DFT results

With r2SCAN meta-GGA, we obtain for an O atom (bonded to 1 Ga and 2 Zn; 2.74 Å from the defect) at an O vacancy holding one H (charge -1; as H on metal; the missing O was bonded to 1 In, 1 Ga and 1 Zn; nearest metals Ga at 1.8 Å, Zn at 2.1 Å, In at 2.6 Å, Zn at 2.7 Å and Zn at 3.3 Å) in amorphous InGaZnO4 (a-InGaZnO4) (remark: not checked against measurements; a learned potential made the glass; it may ionize in a larger cell; metals trap two of the electrons, and in HSE06 such forms are almost never as stable as charge +1; includes a lasting rearrangement of the glass; without the cell's charged background, about 0.2 eV higher per unit of positive charge; with the core hole its sign may differ) an initial-state chemical shift of the O 1s binding energy from its mean in the defect-free film of 0.06 eV and an initial-state chemical shift of the O 1s XPS binding energy from the same atom's defect-free value of 0.05 eV.